Calculated properties

Calculations on ScGe2SbTe5 (space group P3m1) with DFT-LDA yield a theoretical band gap of 0.42 eV. With CHGNet 0.3.0 (machine-learned potential), we obtain for Ta₂TiC₃ (space group P3̄m1, No. 164) (-2.4% uniaxial strain parallel to [0001]) a volume of 10.9 Å³ per atom.